We ran optB88-vdW on Pd4MgAl3 [Im-3m, cubic] (remark: doubtful: it includes the strain energy of another functional's geometry) and found that its ΔE_mix vs. Pm-3m PdAl and Pm-3m PdMg is -25.40 meV per atom.